Calculated properties

| compound | symmetry | case | functional | theoretical band-gap energy [eV] |
|---|---|---|---|---|
| ordered Ge0.625Si0.375 | P3m1 | - | DFT-PBE | 0.31 |
| Ru2CoNi | P-6m2 | at the lattice parameters of Ru2PtNi | DFT (LDA) | 0.00 |
| Cd3Mn2Te5 | R-3m | non-spin-polarized | RPBE | 0.00 |
| NaIn3 | Pm-3m | at the lattice parameters of NaPb3 | DFT-PBEsol | 0.00 |
| Hf3ZrO8 | Amm2 | +1.5% biaxial strain in the (010) plane | DFT-PBE | 4.45 |
| LiOH (lithium hydroxide) | P4/nmm | uniaxial ε_[100] = +1.5%, ε⊥ = 0 | PBE+D3(BJ) | 4.31 |
| SnZnSe2 | - | ultrathin sheet | DFT-r2SCAN | 1.79 |
| SrBaRu2O6 | P4/mmm | - | DFT-r2SCAN | 0.00 |